DFT results

We ran MACE-MPA-0 (machine-learned potential) on LaScO3 (P21/m) and found that its formation energy from the elements is -3.64 eV atom⁻¹.